Computed values

Compound; Case; Functional; Remark; Surface-normal component of the infrared intensity per cell [km/mol]
otherwise H-terminated Si(001)-2×1; band of the rock of CH3 bonded to Ge (2 modes per cell) at the reacting site after the step SiH3CH3(g) → SiH3* + CH3* (at neighbouring atoms of two dimers in one row (bare Ge and bare Ge)), 2.4 nm² cell; GGA-PBEsol; "not checked against measurements; the product may have lower forms"; 0.7